First-principles data

Compound  Space group  System  Theory  Remark  Specific surface energy [J/m2]
V2AlN  R-3m, No. 166  (11-20)-oriented surface, 4.3 Å thick film  PBEsol  -  2.46
BeCd2O3  Cmc21  (110) surface, 10.0 Å film  SevenNet-l3i5 (machine-learned potential)  -  1.63
CdZn4S3Te2  Imm2, No. 44  (100)-oriented surface, 8.1 Å thick film  r2SCAN  -  0.32
Ba2SrPd  Immm, No. 71  (010)-oriented surface, 6.1 Å thick film  r2SCAN  -  0.37
CaTi2WO8  C2/m  (110) surface, 14.1 Å film  MACE-MPA-0 (machine-learned potential)  -  0.88
Ga2Al  P4/mmm, No. 123  (001)-oriented surface, 6.1 Å thick film  r2SCAN+D3(BJ)  -  0.83
Sr3PdCu  P2_1/m, No. 11  (100)-oriented surface, 14.1 Å thick film  r2SCAN  -  0.54
In3Se2S2  C2/m  (110) surface, 3.7 Å film  PET-OMat-S (machine-learned potential)  -  0.26
HfTi2V2N5  I4/mmm, No. 139  (110)-oriented surface, 6.3 Å thick film  r2SCAN  -  1.38
CaTi2Ir2  I4/mmm, No. 139  (100)-oriented surface, 6.3 Å thick film  BLYP  doubtful: it includes the strain energy of another functional's geometry  1.57
Au4Al  I4/m, No. 87  (101)-oriented surface, 11.6 Å thick film  SCAN+rVV10  doubtful: it includes the strain energy of another functional's geometry  1.38
Co4PdNi  P3m1, No. 156  (11-20)-oriented surface, 5.1 Å thick film  EAM (force field)  -  2.03
Sc3Zr  P4/mmm, No. 123  (110)-oriented surface, 4.5 Å thick film  r2SCAN  -  1.19
Sc2CoAl4Ge2  I4/mmm, No. 139  (100)-oriented surface, 8.0 Å thick film  MS-B86bl  doubtful: it includes the strain energy of another functional's geometry  1.45
CdZn2O3  I-4m2  (100) surface, 5.0 Å film  WC  doubtful: it includes the strain energy of another functional's geometry  1.20
Ta4Ga2N  Pbam  (010) surface, 14.7 Å film  r2SCAN  -  2.89
CaAgSb  Pnma, No. 62  (010)-oriented surface, 9.1 Å thick film  PET-MAD-S 1.6 (machine-learned potential)  -  0.85
NaAg2TlSe2  P-3m1, No. 164  (11-20)-oriented surface, 4.5 Å thick film  PBEsol  -  0.37
Pb4SnSe4Te  R-3m, No. 166  (11-20)-oriented surface, 8.7 Å thick film  r2SCAN  -  0.26
BeZn3SeTe3  Cm, No. 8  (010)-oriented surface, 4.1 Å thick film  PBEsol+D3(BJ)  doubtful: it includes the strain energy of another functional's geometry  0.57
LaRuSbO6  P312, No. 149  (11-20)-oriented surface, 5.3 Å thick film  N12  doubtful: it includes the strain energy of another functional's geometry  0.90
TaAu  P4/mmm, No. 123  (101)-oriented surface, 11.8 Å thick film  HSE12s  doubtful: it includes the strain energy of another functional's geometry  1.93
ZrAg2In  P4mm  (110) surface, 9.0 Å film  MS-PBEl  doubtful: it includes the strain energy of another functional's geometry  1.11
Ta5Mo2  I4/mmm, No. 139  (100)-oriented surface, 8.1 Å thick film  HSE06  doubtful: it includes the strain energy of another functional's geometry  3.09
MnAg3Se4  I-42m, No. 121  (100)-oriented surface, 5.8 Å thick film  AM05  doubtful: it includes the strain energy of another functional's geometry  0.29
Hf4RuRh3  I4/mmm, No. 139  (100)-oriented surface, 4.5 Å thick film  PBEsol  -  1.81
CdGePAs  Cc  (010) surface, 12.4 Å film  r2SCAN  -  0.65
D019 Co3Pt  P63/mmc  (0001) surface, 4.1 Å film  r2SCAN  -  2.09
Ti3Ru2  P4/mmm, No. 123  (101)-oriented surface, 6.0 Å thick film  LDA  doubtful: it includes the strain energy of another functional's geometry  3.17
La3Au2Si4  C2/m, No. 12  (010)-oriented surface, 6.4 Å thick film  r2SCAN  -  1.23
MoNi3  Pmmn  (001) surface, 13.2 Å film  HSE06  doubtful: it includes the strain energy of another functional's geometry  2.88
HfNi3Ge2  P6_3/mmc, No. 194  (10-10)-oriented surface, 10.5 Å thick film  SevenNet-0 (machine-learned potential)  -  1.24